Ca2MnS3 [C2/m] | vdW-DF | largest spin moment on one atom: 4.327 μB
MnO3Zn [Cmcm] | vdW-DF2 | largest spin moment on one atom: 2.459 μB
PtS6TiV [Cm] | PBEsol+SOC | largest spin moment on one atom: 0.965 μB | largest orbital moment on one atom, in size: 0.026 μB
RbCrS2O8 [P-3], +3.6% shear strain between [0001] and [1-100] | Hartree-Fock | largest spin moment on one atom: 2.924 μB